Calculated properties

At the PBE0-D3(BJ)/SMD//B3LYP-D4 level, the aqueous cleavage of the Si-O bond of SiF3-OGa(OH)2(H2O) (a cluster model of a silicate of Ga) by HF (3 further explicit waters, etchant at 1 mol/L, associative path) (remark: this method missed its lab check; includes the metal's uptake of water; the metal may hold too few waters; forms with a further bridge, which can be much lower, were left out) shows a Gibbs energy of the reactant complex relative to the separated reactants (25 °C) of -17.9 kJ/mol, a Gibbs energy of the first transition state relative to the separated reactants (Si-F forms, 25 °C) of 11.4 kJ/mol, a Gibbs energy of the first intermediate relative to the separated reactants (adduct, 25 °C) of -15.6 kJ/mol, a Gibbs energy of the second transition state relative to the separated reactants (H transfer, 25 °C) of -16.4 kJ/mol, a Gibbs energy of the second intermediate relative to the separated reactants (adduct, 25 °C) of -17.9 kJ/mol and a Gibbs energy of the third transition state relative to the separated reactants (Si-O forms, 25 °C) of 5.6 kJ/mol.

According to LC-ωPBE-D3(BJ)/SMD//B3LYP-D4, the aqueous Si(SiH3)3–Cl + H2O reaction (Si–Cl cleavage, cluster model of Si following a halogen etch) (pure water, 6 explicit water molecules added, direct reaction, no adduct formed) (remark: this method missed its lab check; the change with temperature is unreliable) has a log10 of the Eyring rate per bond in s⁻¹ (80 °C, in pure water) of 6.9 and a log10 of the Eyring rate per bond in s⁻¹ (160 °C, in pure water) of 6.4.

According to HSE06 on r2SCAN+rVV10 geometries, antipolar orthorhombic (Pbca) Hf0.5Zr0.5O2 with Ba on 3.12% of the cation sites and compensating vacancies on 1.56% of the O sites (clamped to the polar phase's (001) plane at +3% biaxial strain, in its own lowest orientation, one quasi-random Zr16Hf15BaO63 cell) (remark: not checked against measurements) has a computed band gap (counting any defect levels) of 5.44 eV.

According to r2SCAN+rVV10 on rev-vdW-DF2 geometries, an ordered monolayer of the silanetriol C8H20O3Si (O-H* + R-Si(OH)3 → O-Si(OH)2R* + H2O, R = octyl) on hydroxylated monoclinic HfO2(001), with 7.6 bridging OH per nm² (3.79 molecules per nm², 1 per cell) (remark: not checked against measurements; the silanes aren't cross-linked) has a reaction energy per molecule (from the uncoated surface and the gas, negative if favourable) of -1.74 eV.

According to r2SCAN molecular dynamics, the recoil ejection of H2O from the surface of reconstructed amorphous SiO2 with OH, plus 4.1 HF per nm² (one trajectory at 0 K in a 1.45 nm² cell, H2O (no covalent bonds to the surface, H highest) recoiling as a whole along the outward normal with 1.048 eV) (remark: may be off, as the trajectory didn't conserve energy well; a learned potential made the glass) has a magnetic moment within the H2O's atomic spheres (at 16.3 fs) of 0.00 μB, a magnetic moment within the H2O's atomic spheres (at 32.8 fs) of 0.00 μB, a magnetic moment within the H2O's atomic spheres (at 50.8 fs) of 0.00 μB, a magnetic moment within the H2O's atomic spheres (at 70.3 fs) of 0.00 μB, a magnetic moment within the H2O's atomic spheres (at 92.8 fs) of 0.00 μB and a magnetic moment within the H2O's atomic spheres (at 118.3 fs) of 0.00 μB.

According to CCSD(T)//ωB97X-D3(BJ), the gas-phase ion-pair formation e⁻ + AsCl2(OtBu) → AsCl(OtBu)⁺ + Cl⁻ + e⁻ (remark: not checked against measurements) has a thermochemical threshold energy at 0 K of 7.17 eV.

At the RPBE at r2SCAN's lattice level, Hf on La's site next to interstitial H in hexagonal La2O3 in P-3m1 (charge +2, C1 symmetry, local vibrational mode: the highest of 3 found about its light atoms, mainly a stretch of O-H) (remark: rough, as the stretch pulls hard on its neighbours) shows a harmonic wavenumber of 3097 cm-1.

According to HSE06 on r2SCAN geometries, an O atom (bonded to 2 In and 2 Zn at 1.95 to 2.18 Å) in amorphous In-Zn oxide (In:Zn = 2:1) (defect-free, quenched sample 7) (remark: such values missed their lab check; a learned potential made the glass) has a quadrupole coupling C_Q of ¹⁷O of 3.13 MHz.